| crystal | symmetry | case | method | remark | mean electron mass [electron masses] |
|---|---|---|---|---|---|
| C32H22CuN8O4S4 | P1 | at 2 GPa | rVV10+SOC | doubtful: the gap is so narrow that the bands may be inverted | 2.37 |
| GaB3N4 | Imm2 | at 6 GPa | rev-vdW-DF2 | - | 0.39 |